Simulation summary

[r2SCAN meta-GGA] fcc Ag bicrystal with Σ9 (221)[1-10] symmetric tilt grain boundaries, uniaxial strain normal to the GB at 0 K (transverse lattice clamped), 80-site supercell, 5.8 Å minimum lateral extent, 14 Å between boundaries, 450 eV cutoff, strain measured from the clean bicrystal (remark: a rearranged structure's, as it gave way in part first, so it may depend much on the loading steps): Ag–Ag separation of the most stretched neighbour pair at the critical strain (peak stress) = 4.33 angstrom, radius of the largest void at peak stress, measured to the nearest nucleus = 2.4 angstrom, maximum sideways shift between adjacent atoms at the stress peak = 0.7 angstrom